First-principles data

Within r²SCAN+rVV10, the (110) BeRb2Se2 surface (Ibam) is found to have a surface energy σ of 0.29 J m⁻². the (122) Cd4Te3Se surface (Pmm2) was studied in r²SCAN+rVV10, where its surface energy σ equals 0.39 J m⁻². The (310) surface of PrAlO3 (I4/mcm) was studied in r2SCAN, where its surface energy σ equals 1.66 J m⁻². the (110) CoFe4 surface (I4/mmm) was studied in r2SCAN, where its surface energy σ equals 2.64 J m⁻². the (11-23) Mo3B2S9 surface (P-62m) was studied in r²SCAN+rVV10 (remark: may be polar), where its surface energy σ equals 1.16 J m⁻². Within r2SCAN, the (230) BeCd2MgS4 surface (Pmn21) is found to have a surface energy σ of 0.49 J m⁻². Within r2SCAN, the (113) IrVZr surface (Amm2) is found to have a surface energy σ of 2.69 J m⁻². the (111) TiHfSiN4 surface (P4122) was studied in r2SCAN, where its surface energy σ equals 1.67 J m⁻². the (211) Sn5Be4Zn8Si7N24 surface (P1) was studied in r2SCAN (remark: may be polar), where its surface energy σ equals 1.95 J m⁻². The (111) surface of TiMnFeCo (F-43m) was studied in r2SCAN, where its surface energy σ equals 2.36 J m⁻². the (001) ScSb2 surface (P4/nmm) was studied in r²SCAN+rVV10, where its surface energy σ equals 0.18 J m⁻². Within r2SCAN, a (110)-oriented surface of nickel monophosphide (NiP) (Cmc21) (without spin polarization) (remark: perhaps lowered by a distortion) is found to have a surface energy σ of 1.10 J m⁻².